We ran DFT-LDA on Sc2FeRu3C2P2 (Cm) (-0.8% biaxial strain in the (100) plane) and found that its density of states within about 0.2 eV of the Fermi energy is 0.407 states/eV per atom. We ran DFT-LDA on IrAl₂ (Fm3̄m) and found that its density of states within about 0.2 eV of the Fermi energy is 0.406 states/eV per atom, its mean Fermi speed is 8.632 10⁵ m/s, its shear modulus (VRH average) is 43.83 GPa, its VRH Young's modulus is 120.0 GPa, its C11 is 208.6 GPa and its C12 is 123.8 GPa. When Ba2UCuS6 (Fm-3m) is calculated with HSE06 hybrid DFT, the density of states within about 0.2 eV of the Fermi energy is 0.749 states/eV per atom. When Fe₇Pd (I4/mmm) is calculated with HSE06 hybrid DFT, the density of states within about 0.2 eV of the Fermi energy is 0.310 states/eV per atom, the spin polarisation near the Fermi level is -28.48 % and the maximum atom-resolved spin moment is 3.139 μ_B. We ran r2SCAN+SOC on Sc₂Pd₂Pb (P4/mbm) (+1.5% biaxial strain parallel to (110)) and found that its density of states within about 0.2 eV of the Fermi energy is 0.526 states/eV per atom. We ran DFT (PBEsol) on Sn₂Te (Cmcm) and found that its density of states within about 0.2 eV of the Fermi energy is 0.441 states/eV per atom. When LaSc3As4 (Cmmm) is calculated with DFT (PBEsol), the density of states within about 0.2 eV of the Fermi energy is 0.141 states/eV per atom. We ran r2SCAN-L on Ir₇Fe₂ (P3̄1m) (remark: not the ground state) and found that its density of states within about 0.2 eV of the Fermi energy is 1.079 states/eV per atom, its spin polarisation near the Fermi level is 5.19 % and its maximum atom-resolved spin moment is 2.563 μ_B. When TaSn2S2Se4 (C2/m) is calculated with LAK, the density of states within about 0.2 eV of the Fermi energy is 0.175 states/eV per atom. When CoNi₂Sn₄ (R3̄m) is calculated with r2SCAN meta-GGA, the density of states within about 0.2 eV of the Fermi energy is 0.476 states/eV per atom. We ran revTPSS on MgY₂Ni₄Si₃ (P4̄m2) and found that its density of states within about 0.2 eV of the Fermi energy is 0.658 states/eV per atom. Experiment gives unstrained Co2MnGa (L21, Fm-3m) an ordered moment of 3 μB (for Mn). When Heusler Co₂MnGa (uniaxial strain ε = -0.8% along [110]) is calculated with PBEsol+SOC, the density of states within about 0.2 eV of the Fermi energy is 0.555 states/eV per atom, the maximum atom-resolved spin moment is 2.653 μ_B and the maximum absolute site-resolved orbital moment m_orb is 0.017 μ_B. We ran mBEEF on Sn₃Ge₅ (R3m) and found that its density of states within about 0.2 eV of the Fermi energy is 0.094 states/eV per atom. When CrMnCu₆ (P4/mmm) is calculated with DFT (PBEsol) (remark: not the ground state), the density of states within about 0.2 eV of the Fermi energy is 0.571 states/eV per atom, the spin polarisation near the Fermi level is -46.00 %, the maximum atom-resolved spin moment is 3.627 μ_B, the magnetocrystalline anisotropy energy (positive for an easy axis) is 0.000 meV atom⁻¹, the K_MCA (> 0 for an easy axis) is -0.004 MJ/m³ and the μ_orb of the most magnetic element is 0.012 μ_B. We ran r2SCAN meta-GGA on Cu5Ge (R32) (+1.5% uniaxial strain along [11-20], other dimensions held) and found that its density of states within about 0.2 eV of the Fermi energy is 0.280 states/eV per atom, its strain energy is 1.794 meV atom⁻¹ and its applied uniaxial stress (σ > 0 for tension) is 3.063 GPa. When BaMnNiP₂ (I4̄m2) is calculated with rMS-RPBEl, the density of states within about 0.2 eV of the Fermi energy is 0.398 states/eV per atom.